Computed values

Crystal & System & Method & Remark & Result \\
\hline
thermal ALD of CuAl2 on Al/Cu-terminated θ-CuAl2(101) from [Cu(iPr-amd)]2, then Al(CH3)3 & doses: 10 Pa for 2 s then 100 Pa for 10 s, with 5 s purges, iPr-amd: N,N'-diisopropylacetamidinate & a mean-field microkinetic model on r2SCAN+rVV10//rev-vdW-DF2 (worse than guessing on published processes) & this model missed its lab check; growth from the precursor alone may be false; the precursor already loosens a ligand as it lands; the model has no sink for the precursor's carbon, so any that stays limits growth; saturation is unsure, as dense layers rebuild the surface; self-limited growth, off the film's composition, with solid C favoured & net growth per cycle of aluminum at a deposition temperature of 100 °C 0.00 atoms/nm²; net growth per cycle of copper at a deposition temperature of 100 °C 0.77 atoms/nm² \\
thermal ALD of RuAl on Al/Ru-terminated RuAl(110) using RuF5 and then Al(CH3)3 & doses: 10 Pa for 2 s then 100 Pa for 10 s, with 5 s purges & a mean-field microkinetic model on r2SCAN+rVV10//rev-vdW-DF2 (worse than guessing on published processes) & this model missed its lab check; saturation is unsure, as dense layers rebuild the surface; the slab's lower magnetic state isn't used; no growth of RuAl, with solid AlF3 favoured; that may be false, as this functional puts deposition too far uphill & net growth per cycle of aluminum at a deposition temperature of 100 °C 0.00 atoms/nm²; net growth per cycle of ruthenium at a deposition temperature of 100 °C 0.00 atoms/nm²; net growth per cycle of aluminum at a deposition temperature of 200 °C 0.00 atoms/nm²; net growth per cycle of ruthenium at a deposition temperature of 200 °C 0.00 atoms/nm²; net growth per cycle of aluminum at a deposition temperature of 300 °C 0.00 atoms/nm²; net growth per cycle of ruthenium at a deposition temperature of 300 °C 0.00 atoms/nm² \\
thermal ALD of ZrAl3 on Al-terminated D023-ZrAl3(110) from ZrCpCl3, then AlH3(N(CH3)3) & doses: 10 Pa for 2 s then 100 Pa for 10 s, with 5 s purges & a mean-field microkinetic model on rev-vdW-DF2 (worse than guessing on published processes) & this model missed its lab check; the model has no sink for the precursor's carbon, so any that stays limits growth; the cycles deposit an excess of the co-reactant's metal; the co-reactant alone keeps depositing its own metal & net growth per cycle of aluminum at a deposition temperature of 100 °C 8600 atoms/nm²; net growth per cycle of zirconium at a deposition temperature of 100 °C 0.00 atoms/nm²; net growth per cycle of aluminum at a deposition temperature of 200 °C 1.2e+06 atoms/nm²; net growth per cycle of zirconium at a deposition temperature of 200 °C 0.00 atoms/nm²; net growth per cycle of aluminum at a deposition temperature of 300 °C 1.1e+07 atoms/nm²; net growth per cycle of zirconium at a deposition temperature of 300 °C 0.00 atoms/nm² \\
thermally activated atomic layer deposition of Ni$_{2}$Al$_{3}$ on the Al termination of Ni$_{2}$Al$_{3}$(10$\bar{1}$1) by alternating exposure to Ni(N,N,N',N'-tetramethylethylenediamine)Cl$_{2}$ and then Al(CH$_{3}$)$_{3}$ & doses: 10 Pa for 2 s then 100 Pa for 10 s, with 5 s purges, tmeda: tetramethylethylenediamine & a mean-field microkinetic model on r2SCAN+rVV10//rev-vdW-DF2 (worse than guessing on published processes) & this model missed its lab check; the precursor already loosens a ligand as it lands; the model has no sink for the precursor's carbon, so any that stays limits growth; the precursor may be bound too weakly, as this method favours another spin; saturation is unsure, as dense layers rebuild the surface; no growth of Ni2Al3, with solid C favoured; that may be false, as this functional puts deposition too far uphill & net growth per cycle of aluminum at a deposition temperature of 100 °C 0.0097 atoms/nm²; net growth per cycle of nickel at a deposition temperature of 100 °C 0.031 atoms/nm²; net growth per cycle of aluminum at a deposition temperature of 200 °C 0.00 atoms/nm²; net growth per cycle of nickel at a deposition temperature of 200 °C 0.00 atoms/nm² \\
thermal ALD of CuAl on Al/Cu-terminated η2-CuAl(001) (axes b < c < a) from Cu(P(CH3)3)Cp, then AlCl3, then H2 & doses: 10 Pa for 2 s then 100 Pa for 10 s then 100 Pa for 10 s, with 5 s purges & a mean-field microkinetic model on RPBE//rev-vdW-DF2 (worse than guessing on published processes) & this model missed its lab check; the precursor already loosens a ligand as it lands; the model has no sink for the precursor's carbon, so any that stays limits growth; saturation is unsure, as dense layers rebuild the surface; self-limited growth, off the film's composition & net growth per cycle of aluminum at a deposition temperature of 400 °C 0.00 atoms/nm²; net growth per cycle of copper at a deposition temperature of 400 °C 1.4 atoms/nm² \\
ABC-type thermal ALD of NiAl (A = Ni(Me-amd)2, B = AlI$_{3}$, C = H$_{2}$) on NiAl(100) with Al termination & doses: 10 Pa for 2 s then 100 Pa for 10 s then 100 Pa for 10 s, with 5 s purges, Me-amd: N,N'-dimethylacetamidinate & a mean-field microkinetic model on r2SCAN+rVV10//rev-vdW-DF2 (worse than guessing on published processes) & this model missed its lab check; growth from the precursor alone may be false; the precursor already loosens a ligand as it lands; the model has no sink for the precursor's carbon, so any that stays limits growth; unlimited, CVD-like growth from an endless supply of gas, off the film's composition, with solid C favoured; not yet steady & net growth per cycle of aluminum at a deposition temperature of 200 °C 0.00 atoms/nm²; net growth per cycle of nickel at a deposition temperature of 200 °C 4.2 atoms/nm² \\
thermal ALD of Al$_{3}$Ti on Al-terminated Al$_{3}$Ti(110) using Ti(C$_{6}$H$_{6}$)$_{2}$ and then Al(CH$_{3}$)$_{3}$ & doses: 10 Pa for 2 s then 100 Pa for 10 s, with 5 s purges & a mean-field microkinetic model on optB88-vdW//rev-vdW-DF2 (worse than guessing on published processes) & this model missed its lab check; the model has no sink for the precursor's carbon, so any that stays limits growth; saturation is unsure, as dense layers rebuild the surface; the cycles deposit an excess of the co-reactant's metal, with solid C favoured; the co-reactant alone keeps depositing its own metal; not yet steady & net growth per cycle of aluminum at a deposition temperature of 400 °C 1.9 atoms/nm² \\
thermal ALD of IrAl on Al/Ir-terminated IrAl(110) from Ir(EtCp)(cod), then Al(CH3)3 & doses: 10 Pa for 2 s then 100 Pa for 10 s, with 5 s purges, cod: 1,5-cyclooctadiene & a mean-field microkinetic model on rev-vdW-DF2 (worse than guessing on published processes) & this model missed its lab check; the model has no sink for the precursor's carbon, so any that stays limits growth; no growth of IrAl, with solid C favoured; that may be false, as this functional puts deposition too far uphill; not yet steady & net growth per cycle of aluminum at a deposition temperature of 400 °C 0.0088 atoms/nm²; net growth per cycle of iridium at a deposition temperature of 400 °C 0.00 atoms/nm² \\
thermal ALD of RhAl on Al/Rh-terminated RhAl(110) from Rh(Me-amd)(CO)2, then Al(CH3CH(CH2)CH3)3 & doses: 10 Pa for 2 s then 100 Pa for 10 s, with 5 s purges, Me-amd: N,N'-dimethylacetamidinate & a mean-field microkinetic model on optB88-vdW//rev-vdW-DF2 (worse than guessing on published processes) & this model missed its lab check; growth from the precursor alone may be false; the precursor already loosens a ligand as it lands; the model has no sink for the precursor's carbon, so any that stays limits growth; unlimited, CVD-like growth from an endless supply of gas, off the film's composition, with solid AlN favoured & net growth per cycle of aluminum at a deposition temperature of 100 °C 0.00 atoms/nm²; net growth per cycle of rhodium at a deposition temperature of 100 °C 3.1 atoms/nm² \\